Simulation summary

At the vdW-DF level, CS2 (space group #136) (under biaxial strain of +1.5% in the (001) plane) shows a lowest zone-center optical phonon frequency (negative if imaginary) of 64.27 1/cm.
According to r2SCAN, WCu7 (space group Fm-3m) has a lowest zone-center optical phonon frequency (negative if imaginary) of 68.01 1/cm.
According to PBEsol, PdAuAg2 (space group #164) has a lowest zone-center optical phonon frequency (negative if imaginary) of 96.77 1/cm.
According to SevenNet-0 (machine-learned potential), MnFe3 (space group Pmmn) has a lowest zone-center optical phonon frequency (negative if imaginary) of 101.9 1/cm.
At the PBEsol level, RbY2TlSe4 (space group P-6m2) shows a lowest zone-center optical phonon frequency (negative if imaginary) of 37.99 1/cm.
According to PET-OMAD-S+D3(BJ) (machine-learned potential), Cd2Zn3Se3Te2 (space group #8) has a lowest zone-center optical phonon frequency (negative if imaginary) of 34.75 1/cm.
At the MACE-MPA-0 (machine-learned potential) level, Ta2Cu (space group #69) shows a lowest zone-center optical phonon frequency (negative if imaginary) of 64.57 1/cm.
At the SevenNet-l3i5 (machine-learned potential) level, V2C (space group P-3m1) shows a lowest zone-center optical phonon frequency (negative if imaginary) of 216.6 1/cm.